Calculated properties

Q: What does DFT (PBEsol) give for Sc2O3 (scandia) (R-3c, No. 167)?
A: The lowest zone-center optical phonon frequency (negative if imaginary) is 205.5 1/cm, the average electronic part of the relative permittivity is 4.827, the polarization-averaged long-wavelength refractive index is 2.197 and the linear birefringence (e-ray index minus o-ray index) is -0.083.
In the lab, Sc2O3 (Ia-3) shows an electronic permittivity of 3.96 (square of refractive index) and a refractive index of 1.91.